Computed values

DFT-r2SCAN gives hydrogen in tantalum at 500 K a GB segregation free energy of -0.089 eV, a segregation energy at the most favourable site of -0.123 eV and a misfit volume ΔV of 2.726 Å3.

a dielectric-dependent hybrid + SOC gives CaTi0.25Hf0.75O3/BiIn0.5Sc0.5O3, (001) orientation, at the in-plane lattice constant of CaTi0.25Hf0.75O3 (remark: this method failed a lab check: barrier for electrons) a ΔE_c (BiIn0.5Sc0.5O3 relative to CaTi0.25Hf0.75O3) of -0.209 eV.

r2SCAN+rVV10 with HSE06 band edges gives SnSe(010) (Cmcm) on B6O(10-11) a ΔE_v (SnSe relative to B6O) of 0.81 eV and a ΔE_c (SnSe relative to B6O) of -1.51 eV.

r2SCAN with hybrid band edges gives a GaN channel with an amorphous Hf0.5Si0.5O1.71N0.19 dielectric (remark: a learned potential made the glass) a ΔE_v (GaN relative to Hf0.5Si0.5O1.71N0.19) of 0.695 eV.

DFT-r2SCAN gives a Dy/BeTe(110) stack an energy per unit interface area of -2.04 J/m².

r2SCAN+rVV10 predicts that a film of CdSnP2(110) on BeTe(110) has a work of separation W_sep of 1.41 J/m², a minimum film–substrate interatomic distance of 2.10 Å and an interfacial dipole shift of 0.01 eV.

r2SCAN+rVV10 predicts that Pmc21 AlInN2(010) [wurtzite (10-10)] on Cm AlGa3N4(010) [wurtzite (11-20)] has an ideal work of separation of 1.90 J/m², a shortest distance across the interface of 1.58 Å and an interface dipole potential step ΔV of -0.21 eV.

r2SCAN+rVV10 predicts that P63/mmc V2AlC(0001) on P4/nmm BiOF(001) (remark: this method failed a lab check: work of separation) has an ideal work of separation of 1.76 J/m².

DFT-r2SCAN gives a 4H-SiC channel with an amorphous Y0.8Zr0.2O1.16N0.29 dielectric (remark: a learned potential made the glass) a mass density of the insulator of 4.958 g/cm³ and an electronic dielectric constant of the gate insulator of 4.423.

Experimentally, Pb on GaN has a Schottky barrier for electrons of 0.73 eV ((0001) face, laterally homogeneous, extrapolated to n=1, I/V). r2SCAN+rVV10 with HSE06 band edges predicts that a Pb(111)/GaN(10−10) (wurtzite type) stack has a Schottky barrier to the conduction band of 1.20 eV.

r2SCAN+rVV10 with HSE06 band edges predicts that a Bi(0001)/ThO2(110) (fluorite type) stack has a Schottky barrier to the conduction band of 4.61 eV.

r2SCAN+rVV10 predicts that a film of PtGe2(101) on YNiSb(100) (remark: this method failed a lab check: work of separation) has an ideal work of separation of 2.38 J/m².

DFT-HSE06 gives In-doped MoSi2(001)/Si(110) interface (In on Si site) (1.59×10¹⁴ cm⁻²) (remark: an idealized interface; the same calculation in r2SCAN failed its lab check) a Schottky barrier height for electrons, φ_Bn of 0.74 eV and a Schottky barrier height for holes of 0.41 eV.

DFT-HSE06 gives NiSi2(110)/Si(110) junction with W replacing Ni at the interface (1.59×10¹⁴ cm⁻²) (remark: another sort of site lies lower; a nearly equal site gives another shift; an idealized interface; the same calculation in r2SCAN failed its lab check) a Schottky barrier height for electrons, φ_Bn of 0.44 eV and a Schottky barrier height for holes of 0.71 eV.

r2SCAN+rVV10 gives a film of SiC2N4(110) on RbIO3(11-20) an ideal work of separation of 0.27 J/m², a shortest distance across the interface of 1.66 Å and an interface dipole potential step ΔV of 0.82 eV.

r2SCAN+rVV10 predicts that a film of La4O4Se3(010) on BaAl2Te4(100) has an ideal work of separation of 0.47 J/m², a shortest distance across the interface of 3.14 Å and an interface dipole potential step ΔV of -1.28 eV.